polar o-phase (Pca21) ZrO2 (001) film with 6 layers of metal ions and vacuum on both sides, polar axis c, with 2 H2O taken up on each face per 27 Å² cell, faces named by its polarization as cut by HSE06 on r²SCAN+rVV10 geometries (remark: the same calculation in r2SCAN+rVV10 missed its lab check; the film left that phase as it relaxed, and what it became depends on the search; rough, as the bare film leaves this phase) -> mean H2O uptake energy per molecule, relative to the adsorbate-free film (negative if downhill) -1.200 eV
a free-standing (010) film of 6 cation layers cut from polar orthorhombic (Pca21) HfO2, polar axis c, with 2 HCl taken up on each face per 26 Å² cell by r²SCAN+rVV10 (remark: not checked against measurements; the bare film is only metastable) -> mean HCl uptake energy per molecule, relative to the adsorbate-free film (negative if downhill) -2.114 eV
polar o-phase (Pca21) Hf0.5Zr0.5O2 (100) film with 6 layers of metal ions and vacuum on both sides, polar axis c, Hf and Zr in alternate planes, with 1 × (O replaced by 2 Cl) on each face per 26 Å² cell by LDA on r²SCAN+rVV10 geometries (remark: not checked against measurements; the bare film is only metastable) -> E_sub per substitution of 2 Cl for one O on the pristine slab, using HCl and producing H2O (negative when energetically favoured) -1.355 eV